First-principles data

When a Si dangling bond (backed by three O) with added F near the interface of SiO2 on Si0.5Ge0.5(001) strained to Si (3.2 Å into the amorphous SiO2 from interface 2) is calculated with HSE (remark: one site in one model; the site was built around H, so may be tight; a lower structure may be missing; not checked against measurements), the E_bind(F) referenced to F interstitial 5.3 Å deep in a-SiO2, E_F = E_V of Si0.5Ge0.5, positive for binding is 4.00 eV, the F binding energy, E_F at the center of the Si0.5Ge0.5 band gap, reference interstitial F 5.3 Å into amorphous SiO2, positive when bound is 3.63 eV and the F binding energy (positive if bound) relative to interstitial F 5.3 Å into amorphous SiO2, Fermi level at the CBM of Si0.5Ge0.5 is 3.26 eV.